Simulation summary

crystal; symmetry; system; functional; result; lab value
In2GaBP4; P1; -; HSE06; "density 4.458 g/cm³; mean distance to the nearest neighbour 2.221 Å; lattice constant a 6.710 Å; lattice constant b 6.709 Å; lattice constant c 7.689 Å"; -
Pt6Se; R-3m, no. 166; -; r2SCAN; "density 18.76 g/cm³; mean distance to the nearest neighbour 2.659 Å; lattice constant a 4.465 Å; lattice constant c 19.22 Å; mean distance from the Pt site to its 14 nearest neighbours 2.921 Å"; -
Co2RuAl4; R3m, no. 160; -; r2SCAN; "density 5.720 g/cm³; mean distance to the nearest neighbour 2.506 Å; lattice constant a 2.754 Å; lattice constant c 43.35 Å; mean distance from the Co site to its 12 nearest neighbours 2.625 Å"; -
α-oxygen; -; under uniaxial strain of +2% in the [010] direction; HSE06+D3; "density 1.396 g/cm³; shortest distance from O to its first shell of neighbours 1.209 Å; longest distance from O to its first shell of neighbours 1.209 Å; mean transverse strain -0.612 %"; unstrained O2 (α, C2/m): density = 1538 kg/m³, or 1.538 g/cm³